Computed values

transition-state theory on ωB97M-V//r2SCAN+rVV10 with a CCSD(T) cluster correction gives the etch step (*Si)3Si(OH) + HF(g) → (*Si)3SiF + H2O(g) (HF replacing OH) on Si(111), with one OH on each top Si atom (in-plane supercell area: 1.15 nm2) (remark: r2SCAN+rVV10 missed its lab check on barriers) a log10 of the gas-surface reaction rate per open site in s⁻¹ at 1 Torr and 25 °C, gas phase as the initial state of -3.7, a log10 of the gas-surface reaction rate per open site in s⁻¹ at 1 Torr and 250 °C, gas phase as the initial state of -1.4, a log10 of the gas-surface reaction rate per open site in s⁻¹ at 1 Torr and 600 °C, gas phase as the initial state of -0.1, a base-10 logarithm of the forward rate constant in s⁻¹ at 25 °C, with the adsorbed state as the initial state of -3.6, a base-10 logarithm of the forward rate constant in s⁻¹ at 250 °C, with the adsorbed state as the initial state of 3.3 and a base-10 logarithm of the forward rate constant in s⁻¹ at 600 °C, with the adsorbed state as the initial state of 6.9.
transition-state theory on ωB97M-V//r2SCAN+rVV10 gives the etch step (*O)3SiF + F(g) → (*O)2SiF2 + *O• (F• breaking the Si-O back bond, from the Si side) on α-cristobalite SiO2(101) with 4.9 F per nm² (1.63 nm² cell) (remark: r2SCAN+rVV10 missed its lab check on barriers; a barrierless path may exist; semilocal DFT tends to lower or remove radicals' barriers) a log10 of the gas-surface reaction rate per open site in s⁻¹ at 1 Torr and 25 °C, gas phase as the initial state of 3.1, a log10 of the gas-surface reaction rate per open site in s⁻¹ at 1 Torr and 250 °C, gas phase as the initial state of 3.5, a log10 of the gas-surface reaction rate per open site in s⁻¹ at 1 Torr and 600 °C, gas phase as the initial state of 3.7 and a base-10 logarithm of the forward rate constant in s⁻¹ at 25 °C, with the adsorbed state as the initial state of 9.5.